First-principles data

Q: What does DFT-PBE give for a strontium hexaboride(110) slab in Pm-3m (8.9 Å film)?
A: The E_vac − E_F is 4.82 eV.
In experiments on SrB6 (Pm-3m), the work function is 2.67 eV (thermionic emission).

Q: What does DFT-PBE give for a MnNiAl2(110) slab in P4/mmm (3.9 Å film)?
A: The magnetic moment per atom is 0.61 μB/atom.

Q: What does DFT-PBE give for a neutral hydrogen interstitial (H_{i}) in Li2TaNbO6 in R3 (40-atom cell)?
A: The max. displacement of host atoms is 0.473 Å.

Q: What does SevenNet-0 (machine-learned potential) give for KScHfSnO6 in Pm?
A: The maximum phonon frequency at Γ (simulation cell) is 745.0 cm^-1.

Q: What does r2SCAN+rVV10 give for a 2D form of I-copper tungsten sulfide (4 layers)?
A: The computed minimum direct band gap is 2.058 eV.

Task: estimate the DFT (LDA) result for a 2D form of Sn3PbS2Se2 (remark: doubtful).
Answer: ionization potential (IP) 4.25 eV

Q: What does DFT-PBEsol give for a neutral mercury vacancy (V_{Hg}) in HgZnSSe in R3m (28-atom cell, from the pure elements)?
A: The formation enthalpy is 1.23 eV.

Task: estimate the DFT-PBEsol result for As substituting for S (5-fold site) in Ba2CuHgS4 in P4/mmm (1 in 16).
Answer: substitution energy 2.03 eV

Task: estimate the HSE06@PBE result for a sheet of Sn2S3Se in Cm (3 layers).
Answer: computed minimum direct band gap 1.688 eV

Task: estimate the SCAN result for a 2D form of GST124 in R3m (1 layer) (remark: doubtful: it includes the strain energy of another functional's geometry).
Answer: ΔE_f -0.06 eV per atom

Q: What does DFT-PBE give for a 2D form of Zr2SnPtSe8 (remark: doubtful: it includes the strain energy of another functional's geometry)?
A: The ΔE_f is -0.77 eV per atom.

Q: What does DFT-PBE give for Sc3Au3Ga8 in C2/m?
A: The DOS near E_F (about ±0.4 eV) is 0.419 states/eV per atom.

Q: What does MACE-MPA-0 (machine-learned potential) give for InAlB4N6 in Cm?
A: The incompressibility is 245 GPa.

Q: What does DFT-PBEsol give for InAl3N4 in P3m1?
A: The unit-cell edge length a is 3.207 Å and the unit-cell parameter c is 10.46 Å.

Task: estimate the r2SCAN+rVV10 result for a MoPt2-type VPt2(001) slab (12.6 Å film).
Answer: E_vac − E_F 5.33 eV

Q: What does DFT-PBE give for a neutral germanium vacancy (V_{Ge}) (site 2 of 6) in Ge3Si in P3m1 (32-atom cell)?
A: The average nearest-neighbor outward relaxation at the defect site is -0.156 Å and the max. displacement of host atoms is 0.389 Å.